First-principles data

cubic GaN(110)/cubic GaAs(110) junction
functional: r2SCAN+rVV10
work of separation: 1.39 J/m²
shortest distance across: 1.94 Å
interface dipole: -0.238 eV

IrY–a-Al2O3 interface
functional: r²SCAN
remark: a learned potential made the glass; this method failed a lab check: effective work function on HfO₂
effective work function: 3.51 eV

P-6m2 WN(10-10) on P3121 Te(10-10), fit 2
functional: r2SCAN+rVV10 with HSE06 band edges
remark: this method failed a lab check: a barrier's change between two metals on one substrate
electron barrier: 0.148 eV
hole barrier: 0.263 eV

4H-SiC with an a-GaYO3 overlayer
functional: dielectric-dependent PBE0
remark: a learned potential made the glass
calculated insulator gap: 5.42 eV